Crystal & Case & Method & Remark & Result \\
\hline
Cl at the Σ7 symmetric tilt grain boundary of bcc Mo with boundary plane (321) and tilt axis [$\bar{1}$11] & preferred segregation site, areal solute density 1/0.93 nm⁻² & DFT-r2SCAN & - & minimum Cl-Mo distance from the solute 2.29 angstrom; QTAIM charge of the Cl solute -0.95 e; site volume of the Cl solute from Voronoi tessellation 14.2 Å3 \\
Cl at the Mo(110)/TaN(0001) coincidence interface with N-terminated WC-type TaN & most energetically favourable site, 1 impurity atom per 1.05 nm², cell matching 15:14, misorientation 0.4°, strain on TaN 1.4%/-0.7% & DFT-r2SCAN & an idealized interface, with no sites tried inside the TaN & minimum Cl-Mo distance from the solute 2.38 angstrom; minimum Cl-N distance from the solute 2.62 angstrom; QTAIM charge of the Cl solute -0.72 e; site volume of the Cl solute from Voronoi tessellation 15.0 Å3 \\
Cl replacing Si at the (114)[1$\bar{1}$0] STGB in C11b MoSi$_2$ & preferred segregation site, areal solute density 1/0.81 nm⁻² & DFT-r2SCAN & - & minimum Cl-Mo distance from the solute 2.31 angstrom; minimum Cl-Si distance from the solute 2.73 angstrom; QTAIM charge of the Cl solute -0.69 e; site volume of the Cl solute from Voronoi tessellation 16.4 Å3 \\
chlorine at the coincidence boundary joining the (110) planes of molybdenum and body-centred cubic tantalum & energetically most stable site, one solute per 0.63 nm², matched 9:8 in surface cells, 19.5° rotated, Ta at 1.1% and 1.1% strain & DFT-r2SCAN & an idealized interface, with no sites tried inside the Ta; an atom of the conductor has entered the other material & minimum Cl-Mo distance from the solute 2.51 angstrom; minimum Cl-Ta distance from the solute 2.53 angstrom; QTAIM charge of the Cl solute -1.01 e; site volume of the Cl solute from Voronoi tessellation 15.3 Å3 \\